Simulation summary

With r2SCAN+rVV10, we obtain for hexagonal ZrNi3(0001) on top of cubic CdSe(111)A a d_min (film–substrate) of 2.26 Å and an interfacial dipole energy of -0.388 eV.
Calculations on the cubic InP(110)/orthorhombic P2O5(100) heterojunction with r2SCAN+rVV10 with HSE06 band edges yield a VBM of the film relative to the substrate of 5.57 eV and a CBM of the film relative to the substrate of -0.658 eV.